Simulation summary

formula; space group; case; theory; remark; result
tetragonal Ca2MgNi4Al3; P-4m2, No. 115; -0.8% uniaxial strain along [001]; r²SCAN; -; "unit cell dimension a 4.239 Å; c 9.559 Å; mass density 4.062 g cm⁻³; mean NN distance 2.546 Å; shortest center-to-vertex distance in the Ni coordination polyhedron 2.378 Å; first-shell Ni bond distance (max.) 2.493 Å"
MnSe; P63/mmc; spins parallel; HISS; -; net magnetic moment μ 2.5 Bohr magnetons per atom
tetragonal In2SnTe; I-42d, No. 122; -; MS2; -; calculated band gap 0.0 eV
NbTe3; P21/m; -; HSE06+D3(BJ); -; calculated band gap 0.0 eV
Hg2Ge2PAs3; C2; -; PET-OMat-S (machine-learned potential); -; V/N 26 Å³ per atom
tetragonal SnPtNi6; P4/mmm, No. 123; -; MACE-MPA-0 (machine-learned potential); -; V/N 13 Å³ per atom
tetragonal MgCdPbHgSe4; I-4, No. 82; -; vdW-DF2; -; V/N 34 Å³ per atom
rhombohedral Ti3MoC3N; R3m, No. 160; -2.25% biaxial strain in the (10-10) plane, other dimensions held; r²SCAN; -; "mean NN distance 2.104 Å; shortest center-to-vertex distance in the C coordination polyhedron 2.085 Å; first-shell C bond distance (max.) 2.153 Å"
monoclinic C8H18N2Te4; C2/m, No. 12; at 1 GPa; HSE06+D3(BJ); -; average electron effective mass 1.21 m₀
Nb2MnAu9; P4/mmm; -; HSE06; doubtful; heat of formation 0.1 eV/atom
pyrochlore bismuth iridate; -; -1.5% biaxial strain in the (111) plane; PBEsol; -; "density of states within about 0.4 eV of the Fermi energy 0.332 states/eV per atom; ΔE vs. the undeformed cell 6.366 meV atom⁻¹; mean in-plane normal stress in the tension-positive convention -5.320 GPa"
CeAu2Ga2; I4/mmm; -; OFR2; -; spin polarization near the Fermi level 39.14 %
monoclinic Ba4Sr3MgGe4; Pm, No. 6; -; PET-OMat-S (machine-learned potential); without LO-TO splitting; top zone-centre optical mode 181 cm^-1
Pt4CuAl3; P2/m; -; SG4; -; density of states within about 0.2 eV of the Fermi energy 0.312 states/eV per atom
trigonal ScTiSnN; P-3m1, No. 164; -; PBEsol; -; heat of formation -1.3 eV/atom
tetragonal Ta2Au9Ni; P4/mmm, No. 123; -; EAM (force field); doubtful: it relaxed to a cell whose proportions differ from the given one's by over 8%; lowest zone-center optical phonon frequency (negative if imaginary) 39.29 cm^-1
BeCaO2; I-42d; +0.5% biaxial strain in the (001) plane; r²SCAN; -; "median of the optical transition energies 10.12 eV; ΔE vs. the undeformed cell 0.383 meV atom⁻¹; mean in-plane normal stress in the tension-positive convention 1.285 GPa"
orthorhombic VFeCoPd; Pmmm, No. 47; -; WC; doubtful; net magnetic moment μ 0.5 Bohr magnetons per atom
C6H18N8O6S2; P-1; -1.2% biaxial strain in the (001) plane; rVV10; -; "ΔE vs. the undeformed cell 0.296 meV atom⁻¹; mean in-plane normal stress in the tension-positive convention -0.494 GPa"
tetragonal In4Bi3Sb; I4mm, No. 107; -; LDA; -; calculated band gap 0.0 eV
rhombohedral CdSiCl6; R-3, No. 148; -; PBEsol; without LO-TO splitting; top zone-centre optical mode 380 cm^-1
HfFeAl5; P4/mmm; -3.6% biaxial strain in the (110) plane; HSE06; -; calculated band gap 0.0 eV
hexagonal V4C2GaSn; P-6m2, No. 187; -; PBEsol; -; K_0 181 GPa
rhombohedral CdAlPS; R3m, No. 160; -; PBEsol; -; static dielectric constant 10
rhombohedral Fe4ZnGa3; R-3m, No. 166; -2.4% uniaxial strain along [1-100], other dimensions held; HISS; -; net magnetic moment μ 1.3 Bohr magnetons per atom
Np; P4/nmm; +1.2% biaxial strain in the (001) plane; SOGGA11; without LO-TO splitting; top zone-centre optical mode 179 cm^-1
orthorhombic SrIn2O4 (strontium indium oxide); Ama2, No. 40; -0.75% biaxial strain in the (001) plane; PBEsol; -; "reciprocal of the direction-averaged inverse hole effective mass 1.126 m₀; ΔE vs. the undeformed cell 0.820 meV atom⁻¹; mean in-plane normal stress in the tension-positive convention -0.863 GPa"
orthorhombic PbSnSeTe; Amm2, No. 38; -; HSE06; -; calculated lowest direct bandgap 0.751 eV
trigonal Zr27O49; P3m1, No. 156; +0.8% biaxial strain in the (11-20) plane; r²SCAN; -; "unit cell dimension a 3.594 Å; c 80.22 Å; mass density 6.058 g cm⁻³; mean NN distance 2.176 Å; shortest center-to-vertex distance in the O coordination polyhedron 2.086 Å; first-shell O bond distance (max.) 2.607 Å"
PuPd2Si2; I4/mmm; +0.8% biaxial strain in the (110) plane; PET-OMat-S (machine-learned potential); -; V/N 17 Å³ per atom
orthorhombic Sr4Rh3P; Pmm2, No. 25; -; r²SCAN+rVV10; -; density of states within about 0.2 eV of the Fermi energy 0.621 states/eV per atom
rhombohedral In2Al3NSb4; R3m, No. 160; on the lattice of In2Ga3NSb4; r²SCAN; -; calculated band gap 0.0 eV